Computed values

At the DFT-PBEsol level, Ru3Pt2NiAl2 in P4/mmm shows a theoretical band gap of 0.00 eV.
According to HSEsol, the (11-20) surface plane of BiAgBa in P63/mmc (slab thickness = 4.9 Å) has an electron affinity of 2.70 eV.
At the OFR2 level, Pt substituting for Si in Nb5Si3 in P63/mcm (1 in 12) shows a density of states within about 0.4 eV of the Fermi level of 0.689 states/eV per atom.
At the optB88-vdW level, substitutional Zn on the In site (site 5 of 5) in Al2In5N3As4 in R3m (on 1 of 15 sublattice sites) shows a density of states within about 0.4 eV of the Fermi level of 0.097 states/eV per atom.
According to DFT-PBEsol, BeAg2GeS4 in I-4 has a bulk modulus of 76 GPa.
According to DFT (r2SCAN), IrTi in Cmcm has a formation energy of -0.95 eV/atom.
At the DFT (r2SCAN) level, the (110) surface plane of RhTi2 in I4/mmm (slab thickness = 8.6 Å) shows a mean distance to the nearest neighbour of 2.579 Å, a distance between the film's outermost nuclei of 6.403 Å and a shortest distance between two atoms of 2.568 Å.
According to DFT (r2SCAN), MoTa3W5 in Imm2 has a density of states within about 0.4 eV of the Fermi level of 0.474 states/eV per atom and an energy of mixing from W5Mo4 and W5Ta4 in the I4/mmm structure of -40.87 meV/atom.